Simulation summary

Within r²SCAN, RbSO3Br (P-3m1) is found to have a formation energy of -1.47 eV per atom. NaLi$_{2}$Br$_{3}$ (Cmc2$_{1}$) was studied in r²SCAN, where its formation energy equals -1.73 eV per atom. Within optB86b-vdW, SnICl (Pnma) is found to have a formation energy of -0.88 eV per atom. Within r²SCAN, ThRu$_{2}$P$_{2}$ (I4/mmm) is found to have a formation energy of -1.08 eV per atom. Hg2SnCl4 (I4/m) was studied in r2SCAN+rVV10, where its formation energy equals -0.75 eV per atom. Within r²SCAN, PbBiO2Cl (I4mm) is found to have a formation energy of -1.41 eV per atom. Within r²SCAN, Ca$_{2}$TiO$_{4}$ (P4$_{2}$/ncm) is found to have a formation energy of -3.36 eV per atom. Mg$_{5}$GeSb$_{2}$ (R$\bar{3}$m) was studied in r2SCAN+rVV10, where its formation energy equals -0.43 eV per atom. Within r2SCAN+rVV10, CsHfOF$_{3}$ (Pmmm) is found to have a formation energy of -3.67 eV per atom. Within r2SCAN+rVV10, Sc3BeN (Pm-3m) is found to have a formation energy of -0.92 eV per atom. Within r²SCAN, Sn(TeO$_{3}$)$_{2}$ (P2$_{1}$) is found to have a formation energy of -1.31 eV per atom. Within r²SCAN, aluminate sodalite Cd$_{4}$Al$_{6}$O$_{12}$Te is found to have a formation energy of -2.55 eV per atom.